r2SCAN-L predicts that ordered Al₀.₅Sc₀.₅N in #12 (+3% equibiaxial strain in (100), other strain components zero) has an elastic strain energy of 28.61 meV/atom and a mean biaxial stress (tension positive) of 14.90 GPa.

PET-OMAD-S+D3(BJ) (machine-learned potential) gives 2H-WSe2 in P63/mmc (+1.5% shear strain between [11-20] and [0001]) an elastic strain energy of 0.367 meV/atom and a tangential stress of 0.411 GPa.

PBEsol gives ZnV₂O₆ (zinc metavanadate) in #5 (+1.8% shear deformation between [010] and [001]) an elastic strain energy of 0.421 meV/atom and a tangential stress of 0.562 GPa.

PBEsol predicts that β′-molybdenum trioxide in #14 (+6.75% shear deformation between [010] and [001]) has an elastic strain energy of 5.608 meV/atom and a tangential stress of 2.432 GPa.

BEEF-vdW gives TlAsF₆ (thallium hexafluoroarsenate) in #148 (+3% equibiaxial strain in (112̄0), other strain components zero) an elastic strain energy of 1.365 meV/atom and a mean biaxial stress (tension positive) of 0.935 GPa.

rVV10 predicts that CuAu-ordered copper aluminum diselenide in #115 (+1.6% uniaxial deformation along [110], cell otherwise fixed) has an elastic strain energy of 1.100 meV/atom and a uniaxial stress (+ tensile, − compressive) of 0.988 GPa.

PET-OMat-S (machine-learned potential) predicts that ordered In₀.₇₅Al₀.₂₅P₀.₇₅Sb₀.₂₅ in #160 (+1.12% shear deformation between [0001] and [112̄0]) has an elastic strain energy of 0.270 meV/atom and a tangential stress of 0.283 GPa.

rigid-ion Morse (force field) predicts that ZrGeO4 in Cmmm (-0.75% biaxial strain in the (001) plane) has an elastic strain energy of 2.051 meV/atom and a mean biaxial stress (tension positive) of -3.985 GPa.